Simulation summary

- Ir(MeCp)(chd) adsorbed on Ir(211) precovered with 1.6 (MeCp) per nm², 1.82 nm² cell, chd: 1,3-cyclohexadiene: rev-vdW-DF2 (remark: this method missed its lab check on clean surfaces; an adsorbate's ring lies on the surface, and has nearly left its metal) E_ads (negative if bound) -3.14 eV